DFT results

Compound; Space group; Functional; Bulk modulus K [GPa]
Pb2Pt3O8; R-3m; r2SCAN meta-GGA; 88